Task: estimate the r²SCAN+rVV10//rev-vdW-DF2 result for the reaction Al(CH3CH(CH2)CH3)Cl* → Al(CH3CH(CH2)CH3)* + Cl* on Al-terminated Ni2Al3(10-11) (remark: the same calculation in rev-vdW-DF2 missed its lab check).
Answer: reaction barrier measured from the adsorbed reactant 0.07 eV

Task: estimate the RPBE//rev-vdW-DF2 result for the reaction cyclo[C(CHO)CHCHCHCH]* → cyclo[C(CO)CHCHCHCH]* + H* on Rh(100).
Answer: reaction barrier measured from the adsorbed reactant 0.81 eV

Task: estimate the rev-vdW-DF2 result for the decomposition of N₂H₄* to NH₂NH* + H* over Mo(321) in the presence of coadsorbed cyclopentadienyl (Cp) at 2.4 nm⁻² (1.67 nm² cell) (remark: this method missed its lab check on clean surfaces' barriers; the layer has a lower arrangement that the search missed).
Answer: reaction barrier measured from the adsorbed reactant 0.39 eV and ETS − E(separately adsorbed products) 1.26 eV

Task: estimate the rev-vdW-DF2 result for the reaction HI* → H* + I* on Al/Cu-terminated θ-CuAl2(101) (remark: this method missed its lab check; the saddle is mainly another motion than the bond's breaking).
Answer: reaction barrier measured from the adsorbed reactant 0.07 eV and apparent activation barrier, referenced to the gas-phase reactant -0.23 eV